First-principles data

hexagonal Cu4Na4Se3S [No. 194] by r²SCAN -> crystal density 4.40 g/cm^3, formation energy ΔE_cp relative to the most competing phases 26 meV per atom, cohesive energy (E_coh) 3.28 eV/atom